Computed values

r²SCAN shifted to the HSE06 gap + SOC run on CsK₂I₃ (Immm) finished: refractive index at long wavelengths = 1.72, electronic permittivity = 2.94, refractive index at 589 nm = 1.75, birefringence at long wavelengths = 0.003, birefringence at 589 nm = 0.004, Abbe number = 26
r²SCAN shifted to the HSE06 gap run on K(O₂)₄ (P1) finished: refractive index at long wavelengths = 2.20, electronic permittivity = 4.82, refractive index at 589 nm = 0.84, birefringence at long wavelengths = 0.752, birefringence at 589 nm = 1.618, onset of direct absorption at 1 per μm = 0.84 eV
r²SCAN+U shifted to the HSE06 gap run on Fr2VOF4·H2O (C2/c) finished: refractive index at long wavelengths = 1.60, electronic permittivity = 2.55, refractive index at 589 nm = 1.61, birefringence at long wavelengths = 0.114, birefringence at 589 nm = 0.122, Abbe number = 62
r²SCAN+rVV10 shifted to the HSE06 gap run on Rb₂ErTmSe₄ (P2/m) finished: refractive index at long wavelengths = 2.27, electronic permittivity = 5.14, refractive index at 589 nm = 2.40, birefringence at long wavelengths = 0.098, birefringence at 589 nm = 0.135, onset of direct absorption at 1 per μm = 3.58 eV
r²SCAN shifted to the HSE06 gap run on SrSnO3 (P4/mbm) finished: refractive index at long wavelengths = 1.92, electronic permittivity = 3.69, refractive index at 589 nm = 1.96, birefringence at long wavelengths = 0.004, birefringence at 589 nm = 0.002, Abbe number = 32
r²SCAN shifted to the HSE06 gap run on Zr₂TiSnO₈ (P2) finished: refractive index at long wavelengths = 2.11, electronic permittivity = 4.46, refractive index at 589 nm = 2.16, birefringence at long wavelengths = 0.086, birefringence at 589 nm = 0.095, Abbe number = 31
r²SCAN+U shifted to the HSE06 gap run on Y₂CrSbO₇ (Imma) finished: refractive index at long wavelengths = 1.98, electronic permittivity = 3.92, refractive index at 589 nm = 2.02, birefringence at long wavelengths = 0.042, birefringence at 589 nm = 0.047, Abbe number = 40
r²SCAN shifted to the HSE06 gap run on zircon-type samarium arsenate finished: refractive index at long wavelengths = 1.79, electronic permittivity = 3.21, refractive index at 589 nm = 1.81, birefringence at long wavelengths = 0.084, birefringence at 589 nm = 0.087, Abbe number = 56
r²SCAN shifted to the HSE06 gap run on Sr2NF (R-3m) finished: refractive index at long wavelengths = 2.06, electronic permittivity = 4.24, refractive index at 589 nm = 2.20, birefringence at long wavelengths = 0.012, birefringence at 589 nm = 0.009, onset of direct absorption at 1 per μm = 2.72 eV
r²SCAN+rVV10 shifted to the HSE06 gap run on TlCdIBr₂ (P2₁/m) finished: refractive index at long wavelengths = 2.12, electronic permittivity = 4.50, refractive index at 589 nm = 2.22, birefringence at long wavelengths = 0.060, birefringence at 589 nm = 0.072, Abbe number = 16
r²SCAN+rVV10 shifted to the HSE06 gap run on Rb₂MgHf₂Se₆ (C2/m) finished: refractive index at long wavelengths = 2.45, electronic permittivity = 6.00, refractive index at 589 nm = 2.71, birefringence at long wavelengths = 0.228, birefringence at 589 nm = 0.391, onset of direct absorption at 1 per μm = 2.75 eV
r²SCAN shifted to the HSE06 gap run on Y₃AsO₇ (Cmcm) finished: refractive index at long wavelengths = 1.94, electronic permittivity = 3.77, refractive index at 589 nm = 1.97, birefringence at long wavelengths = 0.009, birefringence at 589 nm = 0.010, Abbe number = 46